DD-PBE0 on HSE06 geometries gives Sc on Hf's site next to Ta on Hf's site in HfO2 [Pca21] (charge +1, spin 1/2, about C1 symmetry, nucleus: Ta with 7 O at 1.89 to 2.21 Å, part of the defect, 3.48 Å from the atom with the most spin) (remark: transition-metal guests' couplings missed their lab check; the electron may be partly the host's own; the isotropic part lacks core polarization) an axial component b of the ¹⁸¹Ta hyperfine tensor (A∥ = A_iso + 2b) of 0.13 MHz.